First-principles data

formula; space group; system; method; remark; result
Pd₉AgZn₂; P4/mmm, tetragonal; Ag_Pd⁰ (site 2 of 4), pure-element reservoirs, 48-atom supercell; SOGGA11; doubtful: it includes the strain energy of another functional's geometry; energy of formation 0.36 eV
Ti2SiAsTe2; -; sheet; vdW-DF-cx; -; electronic DOS in a window of about ±0.4 eV centered on the Fermi energy 0.371 states/eV per atom